Simulation summary

Task: estimate the r²SCAN+rVV10//rev-vdW-DF2 result for SiI3CH2CHCH2 dissociation into CH2CHCH2 and SiI3 on the Si-terminated (011) surface of MnP-type RhSi (lattice axes b < a < c) (remark: the same calculation in rev-vdW-DF2 missed its lab check; a reactant or product has no intact minimum).
Answer: forward activation barrier from the adsorbed reactant 1.09 eV and E_TS relative to the gas-phase reactant -0.56 eV

Q: What does PBEsol give for the band of the O-H stretch of hydrogen-bonded OH bonded to Si (5 modes per cell) on α-quartz SiO2(10-10) with 7.6 vicinal silanols per nm² (in-plane cell area of 1.3 nm²) (remark: such values missed their lab check in r2SCAN+rVV10)?
A: The intensity-weighted band centre (harmonic) is 3119 cm-1.

Task: estimate the r2SCAN result for silicon-doped R3m InGaZnO4 with a dopant concentration of 1.4×10²¹ cm⁻³ (11.1% of the gallium sites) (crystal with Ga and Zn in separate layers, periodic array of neutral dopants, at the undoped r2SCAN lattice, site symmetry m) (remark: not checked against measurements; the cell's shape limits the site symmetry).
Answer: average Si nearest-neighbor distance 1.756 Å, shortest Si nearest-neighbor distance 1.713 Å, longest bond length around Si 1.835 Å, displacement of the Si atom from its ideal lattice site 0.03 Å and average bond length of the replaced host atom before doping 1.932 Å

Task: estimate the transition-state theory on HSE06-D3(BJ)//r²SCAN+rVV10 result for isopropoxodimethylaluminium adsorbed on a full inhibitor layer of (dimethylamino)trimethylsilane (bound by SiMe3(NMe2) + H* → SiC3H9* + C2H7N; 2.7 per nm²), less one molecule per cell, on amorphous Al2O3 with 7.2 OH per nm² (1.11 nm² cell) (remark: not checked against measurements; one patch of a glass that a learned potential made; the slab has a lower form; with estimated vibrations).
Answer: Arrhenius activation energy of molecular desorption at 250 °C 2.25 eV, log10 k_des (k_des in s⁻¹) for desorption of the intact molecule at 150 °C -6.2, log10 k_des (k_des in s⁻¹) for desorption of the intact molecule at 250 °C -1.1 and log10 k_des (k_des in s⁻¹) for desorption of the intact molecule at 350 °C 2.4

Q: What does r²SCAN+rVV10 give for a single Cu adatom on Ta(110) with W in a quarter of its top layer (remark: this method missed its lab check on metal adatoms; the added element's arrangement is assumed)?
A: The adsorption energy relative to the free atom (negative = bound) is -4.115 eV.

Q: What does r²SCAN+rVV10 give for the reaction H* + H* → H2(g) (recombinative desorption) at two neighbouring top atoms (C-H and C-H) on 4H-SiC (000-1) surface with all dangling bonds capped by H (A = 0.98 nm² per surface cell) (remark: this method missed its lab check on barriers; a spin crossing wasn't calculated)?
A: The activation energy barrier (E_a) is 4.51 eV.

Task: estimate the PBEsol result for the B step edge (close-packed, triangular microfacet) on the (111) face of Al [Fm-3m] (11-fold coordinated Al atom (neighbors within 3.41 Å) on the stepped (221) surface with 8.2 Å wide terraces and unreconstructed single-layer steps).
Answer: outward displacement from the bulk position normal to the vicinal surface 0.08 Å and mean signed deviation of bond lengths from their bulk values 0.2 %

Q: What does r2SCAN give for V_O + 2 F near the a-HfO2/a-SiO2 interface (1.2 angstroms inside the HfO2 (amorphous) from interface 1) (remark: one site in one model; a nearby site is lower; a lower state of another sort isn't counted; a lower structure may be missing; includes a wider rearrangement of the stack; not checked against measurements)?
A: The binding energy (positive if bound) relative to 2 separate atoms of interstitial F 4.7 Å into the amorphous HfO2, Fermi level at the VBM of amorphous HfO2 is 0.16 eV and the binding energy, positive = bound, referenced to 2 separate F interstitial atoms 4.7 Å into the amorphous HfO2, at E_F = E_mid(a-HfO2) is 2.62 eV.

Task: estimate the PBEsol (partly with r²SCAN force constants) + T-matrix and Boltzmann transport result for Hf_Ga in ZB GaAs (net charge +1 per defect, number density 1 x 10^20/cm^3, scattering by free charge carriers excluded) (remark: the same calculation in r2SCAN missed its lab check on dopants that give free carriers; the defect's scattering is probably a little low; from a small supercell, whose images affect the defect strongly).
Answer: κ_ph at 300 K for a 20 nm phonon-boundary scattering length 4.54 W/mK, κ_ph at 300 K for a 100 nm phonon-boundary scattering length 8.06 W/mK and κ_ph at 300 K for a 1000 nm phonon-boundary scattering length 12.7 W/mK

Q: What does r²SCAN+rVV10 give for P21/c-phase ZrO2 with 3.12% of cation sites Gd, 3.12% of cation sites Sc and 1.56% of O sites vacant to compensate charge (fully relaxed Zr30GdScO63 supercell, one special quasi-random structure)?
A: The ECN of Gd is 6.7, the mean bond length around Gd is 2.283 Å, the ECN of Zr is 6.7, the mean bond length around Zr is 2.141 Å, the ECN of Sc is 5.9 and the mean bond length around Sc is 2.114 Å.

Q: What does r²SCAN+rVV10 with HSE06 band edges give for Na_Mo in 3R-MoS2 (remark: such peaks were too low in GaN)?
A: The PL peak position for radiative hole capture by the -2 charge state is 0.82 eV.

Task: estimate the LAK on r²SCAN geometries result for an O atom (neighbours Zn at 1.93 Å (which has 4 O), Zn at 2.05 Å (4 O), In at 2.07 Å (4 O), Zn at 2.39 Å (5 O); 2.74 Å from the defect) at interstitial H (charge 0; as H on metal; nearest metals In at 2.2 Å, Ga at 2.7 Å, Ga at 2.9 Å, Zn at 3.0 Å and Zn at 3.0 Å) in amorphous In-Ga-Zn oxide (In:Ga:Zn = 1:3:2) (remark: a learned potential made the glass; this form is never the stable one in HSE06).
Answer: l = 0 component of the spin population in the atom's PAW augmentation sphere 0.001 electrons and p-electron spin moment of the atom within its PAW sphere 0.066 electrons

Task: estimate the DD-RSH-CAM result for Cr_Ga in corundum-type Ga2O3 (remark: this method missed its lab check).
Answer: maximum stable charge state 2 e and minimum stable charge state 0.00 e

Task: estimate the LC-ωPBE-D3(BJ)/SMD//B3LYP-D4 with no outer waters result for the aqueous conversion of [La(C5H7O2)(H2O)7]²⁺ (tricapped trigonal prismatic, singlet, ligand bound by 2 carbonyl O) to [La(C5H7O2)(H2O)6]²⁺ (square antiprismatic, singlet, ligand bound by 2 carbonyl O) (balanced by liquid water; ligand, in any protonation state: acetylacetonate) (remark: not checked against measurements).
Answer: standard Gibbs free energy change at 25 °C -5.6 kJ mol⁻¹

Q: What does ωB97X-D3(BJ) give for gaseous GaCl2(OSiMe3)⁻ (doublet, anion of: dichloro(trimethylsiloxo)gallium)?
A: The net atomic charge of gallium in the Hirshfeld scheme is 0.23 e, the least positive Hirshfeld charge at a single Cl center is -0.37 e, the most positive stockholder (Hirshfeld) charge of any Cl atom is -0.35 e, the Hirshfeld charge on the trimethylsiloxo ligand is -0.50 e, the net Hirshfeld spin population at the Ga site is 0.72 and the least positive Hirshfeld spin population of any chlorine atom is 0.10.

Q: What does r²SCAN+rVV10 give for one Pt atom on free-standing monolayer 1H-MoS2 with two S vacancies, one in each face and as close as they can be, at 6% biaxial tension (at the transition state for passing through) (remark: the spin state depends on the k-mesh)?
A: The Hirshfeld spin moment of Pt is 0.13 μB and the total spin moment M_tot is 0 μB.

Q: What does HSE06 on r²SCAN geometries give for an O atom (neighbours Ga at 1.84 Å (which has 3 O), Ga at 1.98 Å (5 O), Zn at 1.98 Å (4 O); 2.78 Å from the defect) at an O vacancy holding one H (charge 0; as H on metal; the missing O was bonded to 2 Ga and 1 Zn; nearest metals Ga at 1.6 Å, Ga at 2.0 Å, Zn at 2.2 Å, Ga at 3.3 Å and Ga at 3.5 Å) in amorphous Ga-Zn mixed oxide with a molar Ga-to-Zn ratio of 1:1 (remark: not checked against measurements; a learned potential made the glass; it may ionize in a larger cell; this form is never the stable one in HSE06)?
A: The one-third of the trace of the ¹⁷O hyperfine tensor is -75.0 MHz, the ¹⁷O hyperfine tensor eigenvalue closest to zero is -63.0 MHz, the intermediate-magnitude principal component of the oxygen-17 hyperfine interaction is -64.0 MHz and the ¹⁷O hyperfine principal value (largest in magnitude) is -100 MHz.

Q: What does B2GP-PLYP-D3(BJ)//ωB97X-D3(BJ) give for gaseous MoH2Cl3⁺ (triplet, rearranged, cation of: trichlorodihydridomolybdenum) (remark: the singlet is spin-contaminated, so the true gap is probably about twice this)?
A: The ΔE(triplet → singlet) excluding zero-point energy is 0.30 eV.

Task: estimate the scalar-relativistic r²SCAN result for a single gas-phase pair of neutral Ne and Mg atoms (lowest-lying state found, classical elastic scattering, repulsive part of the interaction, vs. relative kinetic energy) (remark: not checked against measurements).
Answer: transport cross-section σ_tr at E = 100 eV 2.27 Å², transport cross-section σ_tr at E = 300 eV 1.15 Å², transport cross-section σ_tr at E = 1000 eV 0.465 Å² and transport cross-section σ_tr at E = 3000 eV 0.185 Å²

Q: What does RPBE on rescaled r²SCAN geometries give for a freestanding [100]-oriented nanowire, 0.58 nm in diameter, of intermetallic RuAl [Pm-3m] (6 atoms/cell, cell formula Al3Ru3)?
A: The maximum atomic magnetic moment is 0.44 μB, the lowest site magnetic moment (largest moment taken as positive) is -0.01 μB and the sum of local magnetic moments per 6-atom cell is 1.24 μB.

Q: What does r2SCAN give for polar orthorhombic (Pca21) ZrO2 with N on 3.12% of the anion sites and compensating vacancies on 1.56% of the O sites (film orientation: (001), biaxial strain: +2%, cell: Zr32O61N2) (remark: not checked against measurements)?
A: The unit-cell edge length a is 5.387 Å, the cell length b is 5.176 Å and the c-axis lattice constant is 5.059 Å.

Task: estimate the PBE0-D3(BJ) result for the gas-phase reaction Co(Me-amd)3 + H2O → Co(OH)(Me-amd)2 + HMe-amd (Me-amd: N,N'-dimethylacetamidinato).
Answer: absolute value of the TS imaginary frequency 112 cm-1, O···H separation in the TS structure for the bond undergoing scission 1.006 Å, Co···N separation in the TS structure for the bond undergoing scission 2.794 Å, transition-state N-H bond length (bond being formed) 1.641 Å and transition-state Co-O bond length (bond being formed) 2.890 Å

Task: estimate the r²SCAN+rVV10 result for triethylaluminium adsorbed on a full inhibitor layer of butanethiol (bound by BuSH → C4H9S* + ½ H2; 5.9 per nm²), less one molecule per cell, on bare Mo(110) (1.54 nm² cell).
Answer: minimum interatomic distance between Al of the adsorbed molecule and H of the inhibitor layer 2.30 Å, Δz of the precursor's Al from the undisturbed layer's top heavy atom, positive above it 2.4 Å and Bader charge of the adsorbate 0.01 e

Task: estimate the r²SCAN ΔSCF on r²SCAN+rVV10 geometries result for an O atom (in C10H14InO4; bonded to C and In; accepting an H bond from O; one of 4 alike) of the adsorbed product of the step O-H* + In(acac)3 → O-In(acac)2* + Hacac on amorphous InGaZnO4 with 6.9 OH groups/nm² (surface coverage 0.86 nm⁻²) (remark: its lab check passed, but had no case like this; one small patch, and a learned potential made the glass; the surface is metastable, as it has a lower form; the product may have lower forms).
Answer: O 1s BE (vs. E_vac of the adsorbate-free surface, one-point calibration to experiment) 536.44 eV, O 1s binding energy shift relative to the substrate peak 1.90 eV, O 1s initial-state shift vs. the substrate line 1.05 eV and ΔBE_final(O 1s) vs. substrate peak 0.85 eV